DFT results

formula	space group	functional	cell volume per atom [Å³/atom]
KYPt4	R-3m, no. 166	DFT (PBEsol)	18.8
NiHf8C4S8	P3m1, no. 156	DFT (PBEsol)	16.9